DFT results

(110)-oriented La2Ni3 surface [No. 64], 8.8 Å thick film by vdW-DF → electron work function 2.34 eV
NbCr2Se5S [Cm] by rev-vdW-DF2 → formation energy -0.64 eV per atom
CaGa2SiN4 [No. 121] by DFT-HSE06 → calculated minimum direct band gap 3.517 eV, hole effective mass mh* harmonically averaged over directions 0.933 m_e
(110)-oriented pyrite-type lead dioxide surface [No. 205], 3.8 Å thick film by SG4 → E_vac − E_CBM 6.30 eV